Calculated properties

When a (110)-oriented film of Mn2PdNi (~8 Å thick, indexed on the ordered crystal's axes, outermost Mn replaced by Cr) is calculated with DFT (PBEsol), the calculated bandgap energy is 0.00 eV.